PBEsol run on CrFe₂Ru (space group I4/mmm) (remark: doubtful) finished: theoretical VBM–CBM gap = 0.00 eV
PBEsol run on AsCa₂H (space group P4/nmm) finished: lowest optical phonon frequency at Γ (imaginary shown as negative) = 91.73 cm-1, relative permittivity ε_r (electronic contribution, averaged over directions) = 8.999, isotropically averaged refractive index n(λ → ∞) = 3.000
rVV10 run on BiAs7Se12 (space group Pm) finished: directional harmonic mean hole mass ⟨1/m_h*⟩⁻¹ = 0.395 m_0
HSE03 run on V5RuGe2 (space group P-4m2), -1.6% uniaxial strain along [100] finished: theoretical VBM–CBM gap = 0.00 eV
rVV10 run on Zr2Si (space group I4/mcm), -1.2% uniaxial strain along [110] finished: average DOS within approximately ±0.2 eV of the Fermi level = 0.547 states/eV per atom
HSE06 run on Ca2Ir2Al7Cd (space group P2/m) finished: mean atomic volume = 19.4 Å^3/atom
r2SCAN run on Be₇HgS₆Se₂ (space group P3m1) finished: optical transition energy (median) = 7.320 eV
RPA@r2SCAN run on AuLaO₃ (space group Pm3̄m) finished: heat of formation = -1.40 eV atom⁻¹
PBEsol run on AuCu₂GaSc₄ (space group R3̄m) finished: bulk modulus B_0 = 101 GPa
r2SCAN run on Na4In4As3P (space group P1) finished: mean atomic volume = 26.5 Å^3/atom
r2SCAN run on CoNiSe₃ (space group Cmc2₁) finished: average DOS within approximately ±0.2 eV of the Fermi level = 0.667 states/eV per atom
PET-OMAD-S (machine-learned potential) run on Mo3Ag (space group Pm-3n) finished: shear modulus (VRH average) = 75.42 GPa, VRH Young's modulus = 204.6 GPa, second-order elastic constant C11 = 405.7 GPa, second-order elastic constant C12 = 154.2 GPa, second-order elastic constant C44 = 52.87 GPa, ν_H = 0.357